Calculated properties

formula & symmetry & system & functional & mean atomic volume [Å³/atom] \\
\hline
Ba₃As₂P₄N₈O₆ & P1̄, triclinic & -2.4% [001] uniaxial strain & PBEsol & 13.4 \\